| Compound | Symmetry | Functional | Elastic shear modulus [GPa] | Modulus of elasticity [GPa] |
|---|---|---|---|---|
| FePd$_{3}$ | I4/mmm, tetragonal | r2SCAN meta-GGA | 61 | 166 |